Computed values

formula  symmetry  system  theory  remark  result
amorphous Ga<sub>2</sub>O<sub>3</sub>  -  O atom (bonded to 3 Ga; 2.85 Å from the defect) at an O vacancy (charge 0; the missing O was bonded to 3 Ga; nearest metals Ga at 1.5 Å, Ga at 1.7 Å, Ga at 2.2 Å, Ga at 3.3 Å and Ga at 3.5 Å)  LAK on r2SCAN geometries  such values missed their lab check; a learned potential made the glass  ¹⁷O quadrupolar coupling constant C_Q 4.11 MHz
chlorinated rutile TiO2(110), with 2.6 terminal Cl and 2.6 bridging Cl per nm²  -  etch step *TiCl + HCl(g) → *TiCl-Cl + H (on 1 O) (HCl splitting its H-Cl bond), 1.15 nm² cell  r2SCAN+rVV10  not checked against measurements; includes the strain of a crowded layer; sensitive to the slab's thickness  adsorption energy of the unreacted molecule (negative = exothermic) -0.68 eV
a-InGaZnO (In:Ga:Zn = 5:1:3)  -  O atom (bonded to 3 In; 3.26 Å from the defect) at an O vacancy holding one H (charge +1; as H on metal; the missing O was bonded to 2 In, 1 Ga and 1 Zn; nearest metals In at 2.0 Å, In at 2.2 Å, Zn at 2.5 Å, Ga at 2.8 Å and Zn at 3.6 Å)  LAK on r2SCAN geometries  such values missed their lab check; a learned potential made the glass; the structure isn't a minimum in HSE06  ¹⁷O quadrupolar coupling constant C_Q 5.41 MHz
m-phase Hf<sub>0.5</sub>Zr<sub>0.5</sub>O<sub>2</sub> (P21/c) with a germanium content of 6.25% of all cations  -  epitaxially strained to the (111) plane of the polar phase at +1% biaxial strain, in its own lowest-energy orientation, single Hf<sub>15</sub>Zr<sub>15</sub>Ge<sub>2</sub>O<sub>64</sub> SQS  HSE06 on r2SCAN+rVV10 geometries  not checked against measurements; the monoclinic phase is strongly distorted  computed energy band gap (counting any defect levels) 5.68 eV
Ge  Fd-3m, cubic  interstitial silver at an intrinsic stacking fault on the (111) plane, q = +1, with respect to the lowest-energy site in the bulk  HSE06 on r2SCAN geometries (VASP)  not checked against measurements  site energy ΔE for 6-fold Ge coordination, 1.6 Å from the central plane of the planar defect -0.249 eV
amorphous InGaZnO<sub>4</sub> with a low mass density of 4.75 g cm⁻³  -  O atom (bonded to 1 In, 1 Ga and 1 Zn; 2.89 Å from the defect) at an O vacancy holding one H (charge -1; as H on metal; the missing O was bonded to 2 In and 1 Ga; nearest metals Ga at 1.8 Å, In at 2.2 Å, Zn at 2.7 Å, Ga at 3.0 Å and In at 3.2 Å)  DFT (r2SCAN)  not checked against measurements; a learned potential made the glass; it may ionize in a larger cell; metals trap two of the electrons, and in HSE06 such forms are almost never as stable as charge +1; without the cell's charged background, about 0.2 eV higher per unit of positive charge; with the core hole its sign may differ  O 1s BE shift (initial state only) vs. mean O BE of the defect-free film -0.12 eV; initial-state oxygen 1s core-electron binding energy minus that of the same atom without the defect -0.13 eV
amorphous In<sub>2</sub>O<sub>3</sub>  -  O atom (of a hydroxyl; neighbours In at 2.16 Å (which has 5 O), In at 2.33 Å (5 O), In at 2.34 Å (6 O); H at 0.967 Å; 0.97 Å from the defect) at interstitial H (charge +1; as a hydroxyl; nearest metals In at 2.7 Å, In at 2.7 Å, In at 2.7 Å, In at 2.8 Å and In at 2.9 Å)  LAK on r2SCAN geometries  such values missed their lab check; a learned potential made the glass  ¹⁷O quadrupolar coupling constant C_Q -6.63 MHz; electric-field-gradient (EFG) asymmetry η 0.13
Lu/Nb co-substituted Pca2₁ ZrO<sub>2</sub> (Lu on 12.5% of cation sites, Nb on 12.5% of cation sites)  -  stress-free cell, one SQS of composition Zr<sub>24</sub>Lu<sub>4</sub>Nb<sub>4</sub>O<sub>64</sub>, uniform +P to -P reversal, polar ↔ spacer layers  HSE06 on r2SCAN+rVV10 geometries  another path to the same state is lower  computed energy band gap (at the transition state) 5.11 eV
bare Si(100) in the p(2×2) buckled-dimer reconstruction  -  C atom (bonded to O and Co; one of 2 alike) of intact adsorbed Co(CO)3(NO), surface concentration Γ = 0.85 nm⁻²  PBEsol ΔSCF on r2SCAN+rVV10 geometries  not checked against measurements; less sure, as electrons probably drifted into a level that the hole pulls down  C 1s core-electron binding energy shift (ΔCEBE) relative to the C with bonded neighbours O and Co in Co(CO)<sub>3</sub>(NO) vapour -2.35 eV
the reaction star-C4* → CCC* + C* on Si-terminated MnP-type RhSi(011) (axes b < a < c)  -  star-C4: three bare carbon atoms around a fourth  rev-vdW-DF2  not checked against measurements  surface reaction energy ΔE, each adsorbate in its own cell -0.29 eV
B interstitial solute at the Sigma 5 (310) symmetric tilt grain boundary with tilt axis [001] in CsCl-type RuAl  -  solute concentration at the boundary of 1 atom/0.84 nm²  DFT (r2SCAN)  not checked against measurements  lowest segregation energy relative to an interstitial site in bulk RuAl (negative = favored) -1.36 eV
hydroxylated α-cristobalite SiO<sub>2</sub>(101) (4.9 OH/nm², single silanols)  -  etch step (*O)3SiBr + HF(g) + H2O(g) → (*O)2SiBrF + *OH + H2O(g) (HF breaking the Si-O back bond, with H2O as the proton's relay), 1.63 nm² slab model  HSE06-D3(BJ)//r2SCAN+rVV10 with a ωB97M-V cluster correction  r2SCAN+rVV10 missed its lab check on barriers; a better way to the gas may need less  overall activation barrier including desorption (largest uphill energy difference from any state to a later one) 1.95 eV
a-InGaZnO (In:Ga:Zn = 5:1:6)  -  In atom (bonded to 5 O at 2.09 to 2.22 Å), defect-free, melt-quenched sample 2  r2SCAN with semicore states  such values missed their lab check, which had only other elements; a learned potential made the glass; the sign means little, as η is near 1  ¹¹⁵In nuclear quadrupole coupling constant (C_Q) 161 MHz
amorphous indium gallium oxide with an atomic In:Ga ratio of 1:5  -  O atom (neighbours Ga at 1.84 Å (which has 5 O), Ga at 1.86 Å (4 O), Ga at 2.06 Å (5 O); 2.51 Å from the defect) at interstitial H (charge -1; as H on metal; nearest metals Ga at 1.6 Å, Ga at 2.6 Å, Ga at 3.1 Å, Ga at 3.2 Å and Ga at 3.3 Å)  LAK on r2SCAN geometries  such values missed their lab check; a learned potential made the glass; usually not the lowest form at this charge  ¹⁷O quadrupolar coupling constant C_Q 6.26 MHz; electric-field-gradient (EFG) asymmetry η 0.59
HCHO on Mo(110)  -  -  detailed balance with unit sticking on r2SCAN+rVV10//rev-vdW-DF2  the same calculation in rev-vdW-DF2 missed its lab check on binding energies  log10 of the rate constant for desorption in s⁻¹ at 200 °C -10.8; log10 of the rate constant for desorption in s⁻¹ at 300 °C -5.9; log10 of the rate constant for desorption in s⁻¹ at 400 °C -2.5
interstitial O in amorphous In-Zn-O with an In/Zn atomic ratio of 5/1  -  peroxide configuration when the defect charge is 0, one O coordinated to In at 2.16 and 2.24 Å, the other to In at 2.16 and 2.28 Å, Fermi energy at the conduction band edge, relative to ½O<sub>2</sub>  hybrid DFT (HSE06)  a learned potential made the glass; not checked against measurements, and a related check on crystals missed; one site in one model  defect formation energy E^f[X^q] for q = 0 0.60 eV
a-InGaZnO (In:Ga:Zn = 1:1:2)  -  O atom (bonded to 1 Ga and 3 Zn at 1.87 to 2.23 Å), defect-free, melt-quenched sample 3  DFT (r2SCAN)  such values missed their lab check; a learned potential made the glass  ¹⁷O quadrupolar coupling constant C_Q 3.08 MHz; electric-field-gradient (EFG) asymmetry η 0.47
Dy-doped wurtzite AlN with Dy on 4.17% of cation sites  -  cell relaxed to zero stress, single Al<sub>46</sub>Dy<sub>2</sub>N<sub>48</sub> SQS, lowest-energy polarization inversion path found with no imposed uniformity, 48 f.u.  HSE06 on r2SCAN+rVV10 geometries  not checked against measurements  transition-state energy for polarization switching, relative to the initial polar state 80.6 meV per formula unit
Li atom at an interstitial site inside a suspended 2H-MoSe<sub>2</sub> monolayer  -  -  dielectric-dependent range-separated hybrid r2SCAN  the defect holds the carrier little better than the perfect sheet does; the same atoms are lower as another defect; such values missed their lab check  (2-/-) defect level above the top of the valence band 2.57 eV; (2-/-) defect level below the bottom of the conduction band -0.13 eV; charge-state transition energy E(-1/-2) on the absolute vacuum scale -3.42 eV
fcc Rh(100) with a thin Al<sub>2</sub>O<sub>3</sub> capping layer generated by melt-quench  -  52×10¹⁸ atoms/m² layer, arithmetic mean of 2 samples, lateral supercell area 116 Å²  PBEsol + Boltzmann transport  the same calculation in r2SCAN missed its lab check; a learned potential made the layer  diffuse scattering fraction 1 - p (0 for specular scattering) 0.683; (ρ − ρ<sub>bulk</sub>)·d per surface of a thick film 4.58 μΩ cm nm
hexagonal wurtzite Zn<sub>0.67</sub>Mg<sub>0.33</sub>O with 2.08% oxygen deficiency in the form of uncompensated vacancies  -  cell relaxed to zero stress, single Zn<sub>32</sub>Mg<sub>16</sub>O<sub>47</sub> SQS, all units switched together via the layered hexagonal phase  DFT-PBEsol  not checked against measurements  transition-state energy for polarization switching, relative to the initial polar state 60.3 meV per formula unit; ΔE between final and initial polarization states, E<sub>final</sub> − E<sub>initial</sub>, with dopants kept on their original sites 0.2 meV per formula unit; spontaneous polarization P<sub>s</sub> (half the switched charge along c) 83.1 μC/cm²
thermal ALD of Ni2Si on Ni-terminated δ-Ni2Si(100) (axes b < a < c) from Ni(CO)4, then SiH4, then H2  -  doses: 10 Pa for 2 s then 100 Pa for 10 s then 100 Pa for 10 s, with 5 s purges  a mean-field microkinetic model on r2SCAN+rVV10//rev-vdW-DF2 (worse than guessing on published processes)  this model missed its lab check; growth from the precursor alone may be false; the model has no sink for the precursor's carbon, so any that stays limits growth; saturation is unsure, as dense layers rebuild the surface; unlimited, CVD-like growth from an endless supply of gas, off the film's composition, with solid C favoured  net Ni GPC at 100 °C 690 atoms/nm²; net Si GPC at 100 °C 1400 atoms/nm²; net Ni GPC at 200 °C 23000 atoms/nm²; net Si GPC at 200 °C 46000 atoms/nm²; net Ni GPC at 300 °C 160000 atoms/nm²; net Si GPC at 300 °C 330000 atoms/nm²
HNMe2 adsorbed on bare β-Mo2N(001)  -  intact molecule, surface coverage 0.69 nm^-2  r2SCAN+rVV10  this method missed its lab check; the surface is metastable, as it has a lower form  binding energy to the surface (negative if bound) -1.56 eV
gas-phase electron-impact dissociative ionization e + BH<sub>3</sub>(CO) → BH<sub>2</sub>(CO)⁺ + H + 2e  -  -  r2SCAN-D4//ωB97X-D3(BJ)  not checked against measurements  thermochemical threshold at 0 K 12.14 eV
adsorbed rhodium cluster of 4 atoms on clean α-MoO<sub>3</sub>(010)  -  lowest total energy among the structures sampled, no cluster-surface reaction  r2SCAN+rVV10  this method missed its lab check; an atom lies within the surface  cluster binding energy per atom vs. separated adatoms on the surface (positive = bound) 0.38 eV; ΔE per atom relative to bulk metal 1.92 eV; per-atom atomisation energy of the adsorbed cluster into gas-phase atoms, leaving the clean slab 3.87 eV; dissociation energy into adsorbed 2-atom and 2-atom clusters 0.67 eV
clean W(110) surface  -  HfCl4 adsorbed on a full inhibitor layer of pentanenitrile (bound by BuCN → C5H8N* + ½ H2; 2.7 per nm²), less one molecule per cell,, slab cell with a surface area of 1.48 nm²  transition-state theory on r2SCAN+rVV10  not checked against measurements; with estimated vibrations  Arrhenius activation energy E<sub>a</sub>,des for desorption of the intact molecule, T = 250 °C 2.42 eV; log10 of the prefactor of molecular desorption in s⁻¹ at 250 °C 18.3; log10 k<sub>des</sub> (k<sub>des</sub> in s⁻¹) for desorption of the intact molecule at 150 °C -10.6; log10 k<sub>des</sub> (k<sub>des</sub> in s⁻¹) for desorption of the intact molecule at 250 °C -5.0; log10 k<sub>des</sub> (k<sub>des</sub> in s⁻¹) for desorption of the intact molecule at 350 °C -1.3
reaction Ti(N(CH3)2)4(g) + 2 Al(CH3)2Cl(g) → TiAl(s) + Al(CH3)Cl2(g) + 1/2 HN(CH3)2(g) + 7/2 CH3NCH2(g) + 3 CH4(g)  -  -  optB88-vdW//rev-vdW-DF2  this method missed its lab check, putting depositions too far uphill  electronic reaction energy ΔE<sub>r</sub> 3.68 eV; reaction free energy at 200 °C with each gas at 1 bar 0.36 eV; reaction free energy at 300 °C with each gas at 1 bar -0.27 eV; reaction free energy at 400 °C with each gas at 1 bar -0.89 eV
clean Ru(0001) surface  -  TiCl4 adsorbed on a full inhibitor layer of butanethiol (bound by BuSH → C4H9S* + ½ H2; 5.7 per nm²), supercell area 1.57 nm², p<sub>gas</sub> = 10 Pa  transition-state theory on r2SCAN+rVV10  not checked against measurements; with estimated vibrations  log₁₀ of the equilibrium fractional surface coverage of the undissociated molecule at 250 °C, reactions excluded -6.7
Hf<sub>0.5</sub>Zr<sub>0.5</sub>O<sub>2</sub> in the tetragonal P42/nmc phase with 6.25% silicon substitution on the cation sublattice  -  epitaxially strained to the (111) plane of the polar phase at +1% biaxial strain, in its own lowest-energy orientation, single Hf<sub>15</sub>Zr<sub>15</sub>Si<sub>2</sub>O<sub>64</sub> SQS  r2SCAN+rVV10  the tetragonal cell is distorted, and is tetragonal only on average  ECN of O 3.0; mean bond distance of O to its bonded neighbours 2.067 Å
Sc<sub>3</sub>SnC (scandium tin carbide)  Pm-3m, cubic  -  r2SCAN + Boltzmann transport with electron-phonon scattering  this method missed its lab check on Hall coefficients for a constant mean free path  ordinary R<sub>H</sub> at 295 K (low-field limit, negative if electron-like) -4.04 ×10⁻¹⁰ m³/C; phonon-limited Hall mobility μ<sub>H</sub> at 295 K 16 cm2/V·s
non-polar orthorhombic (Pbcn) HfO2 with Y on 6.25% of the cation sites, Sc on 6.25% of the cation sites and compensating vacancies on 3.12% of the O sites  -  stress-free, one quasi-random Hf28Y2Sc2O62 cell  DFT (r2SCAN)  not checked against measurements  total energy relative to the ferroelectric orthorhombic phase (Pca21) 61.2 meV per formula unit
Si0.5Ge0.5(100)-(2×1), with one Cl on each dimer atom  -  etch step (*Si)SiCl3 + Cl(g) → *Si• + SiCl4(g) (Cl• breaking the last Si-Si back bond; once the site has reacted with 2 Cl2), 1.22 nm² cell  transition-state theory on r2SCAN+rVV10  this method missed its lab check on barriers; includes the strain of a crowded layer; one random arrangement of the alloy; semilocal DFT tends to lower or remove radicals' barriers  log10 of the rate constant (s⁻¹) from the adsorbed state at 25 °C 4.5; log10 of the rate constant (s⁻¹) from the adsorbed state at 250 °C 7.9; log10 of the rate constant (s⁻¹) from the adsorbed state at 600 °C 9.6